{"compound": "CaLaIn4", "space_group": "Imm2", "method": "PET-MAD-S 1.6 (machine-learned potential)", "shear modulus (Hill average) [GPa]": 33.23, "Young's modulus (Hill average) [GPa]": 82.35, "Poisson's ratio (Hill average)": 0.239, "longitudinal speed of sound in a polycrystal [km/s]": 3.868, "transverse speed of sound in a polycrystal [km/s]": 2.264, "elastic Debye temperature [K]": 248.4}
{"compound": "PbGe2Si5", "space_group": "Cm, #8", "method": "PET-MAD-S 1.6 (machine-learned potential)", "shear modulus (Hill average) [GPa]": 41.50, "Young's modulus (Hill average) [GPa]": 104.2, "Poisson's ratio (Hill average)": 0.255, "longitudinal speed of sound in a polycrystal [km/s]": 5.323, "transverse speed of sound in a polycrystal [km/s]": 3.052, "elastic Debye temperature [K]": 355.1}